Ba2SrPd9 intermetallic (space group R-3m, no. 166); r2SCAN meta-GGA; mean Bader charge (Ba): 1.17 e; mean Bader charge (Sr): 1.44 e; mean Bader charge (Pd): -0.42 e
C8H18Cl3FeN2O6 (space group C2, no. 5); r²SCAN+U+rVV10; effective density of valence states at 300 K: 6.4e+20 per cm³; distance to the next valence band of its spin: 0.12 eV; distance to the valence top of the other spin: 0.17 eV
CaLa2Pd4Sb3 (space group P-4m2); r2SCAN meta-GGA; resistivity times mean free path along worst axis: 57.4 ×10⁻¹⁶ Ω m²
La2RhPd (space group P21/m); r2SCAN meta-GGA; interband ε2 (0.5 eV): 20; interband ε2 (0.75 eV): 16; interband ε2 (1 eV): 21; interband ε2 (1.25 eV): 22; interband ε2 (1.5 eV): 20; interband ε2 (2 eV): 23
PaH2Te (space group Pmmn); r2SCAN meta-GGA; mean Bader charge (Pa): 1.98 e; mean Bader charge (H): -0.56 e; mean Bader charge (Te): -0.85 e
Tm2Mo2C3 (thulium molybdenum carbide) (space group C2/m, no. 12); r2SCAN meta-GGA; absorption of a small sphere in water (400 to 700 nm): 14 μm²/μm³; absorption of a small sphere in water (700 to 1350 nm): 6.1 μm²/μm³
tribarium tungstate (Ba3WO6) (space group C2/m, no. 12); r2SCAN meta-GGA; gap slope with pressure: 10.7 meV/GPa; calculated gap slope with log volume: -1.07 eV; calculated least direct gap slope with log volume: -2.07 eV; hydrostatic bulk modulus: 99.6 GPa
YTiSb (yttrium titanium antimonide) (space group P4/nmm, no. 129); r2SCAN meta-GGA; log moment slope with log volume: 1.43; hydrostatic bulk modulus: 87.9 GPa
AuGe2 (space group Pnnm); r2SCAN meta-GGA; mean Bader basin volume (Au): 22.8 Å³; mean Bader basin volume (Ge): 18.4 Å³
KBaSbO4 (space group I4mm, no. 107); r2SCAN meta-GGA; field gradient Vzz (K): 0.63 ×10²¹ V/m²; field gradient's asymmetry (K): 0.00; quadrupole coupling size (K): 0.918 MHz; highest NQR line (K): 0.459 MHz; field gradient Vzz (Ba): -5.15 ×10²¹ V/m²; field gradient's asymmetry (Ba): 0.00
MnFe2SnN (manganese iron tin nitride) (space group P4/mmm, no. 123); r2SCAN meta-GGA; colour CIELAB (L*): 77; colour CIELAB (a*): 0.00; colour CIELAB (b*): 1; colour CIELAB (C*): 1
AcVO4 (space group I41/amd); r²SCAN+SOC; valence spin splitting: 0.00 meV; valence spin splitting coefficient α: 0.00 eV Å; conduction spin splitting: 0.00 meV; conduction spin splitting coefficient α: 0.00 eV Å
C15H11NO (space group P-1, no. 2); r²SCAN+rVV10; shear modulus: 5.4 GPa; Young's modulus: 14.1 GPa; Poisson ratio: 0.32; density: 1.44 g/cm³; hydrostatic bulk modulus: 12.5 GPa; universal anisotropy index: 3.5
C12H8F3N3O (space group P-1, no. 2); r²SCAN+rVV10; energy above hull: 288 meV/atom; cohesive energy: 5.19 eV/atom; density: 1.73 g/cm³
La3Rh2Zn intermetallic (space group P4/mmm, no. 123); r2SCAN meta-GGA; electrons per atom (filled shells, Zn 3d): 9.9; band centre from the Fermi level (filled shells, Zn 3d): -7.31 eV
C4H8AgNO4S2 (space group P2_1/c, no. 14); r²SCAN+SOC; valence spin splitting: 0.00 meV; valence spin splitting coefficient α: 0.00 eV Å; conduction spin splitting: 0.00 meV; conduction spin splitting coefficient α: 0.00 eV Å
Ba2GaSn3 intermetallic (space group Pmm2, no. 25); r2SCAN meta-GGA; calculated band gap: 0.00 eV
Bi5O7(NO3) (space group P21/c); r2SCAN meta-GGA; formation energy: -1.12 eV per atom
La2MnGe3 (space group Fmmm); r2SCAN meta-GGA; nearest neighbours (Mn–Ge): 2.42 Å; nearest neighbours (La–Ge): 3.30 Å
YPd14Bi intermetallic (space group P4/mmm, no. 123); r2SCAN meta-GGA; volume: 16.0 Å³ per atom
LaAg5Se4 (lanthanum silver selenide) (space group Immm, no. 71); r2SCAN meta-GGA; interband ε2 (3 eV): 6.9; interband ε2 (5 eV): 6.9
Sr6RhAu (space group C2/m); r²SCAN+rVV10; interband ε2 (0.5 eV): 49; interband ε2 (0.75 eV): 39; interband ε2 (1 eV): 29; interband ε2 (1.25 eV): 21; interband ε2 (1.5 eV): 14; interband ε2 (2 eV): 8.0
Tl2CeCu2S4 (thallium cerium copper sulfide) (space group C2/m, no. 12); r2SCAN meta-GGA; distance to the next valence band: 0.15 eV
KCu2InCl6 (potassium copper indium chloride) (space group R-3, no. 148); r²SCAN+rVV10; electron density of states mass: 0.57 m_e; effective density of conduction states at 300 K: 1.1e+19 per cm³; distance to the next conduction band: 2.27 eV; hole mass: 7.5 m_e; hole density of states mass: 15 m_e; effective density of valence states at 300 K: 1.5e+21 per cm³